| Compound | Case | Method | Remark | Solute segregation energy, referenced to a substitutional site in bulk Cu (negative values favour segregation) [eV] |
|---|---|---|---|---|
| In at the Σ7 (321)[-111] symmetric tilt grain boundary in fcc Cu | substituting for Cu 1.1 Å from the boundary plane, one solute atom per 0.96 nm² | r2SCAN | this method missed its lab check | -0.45 |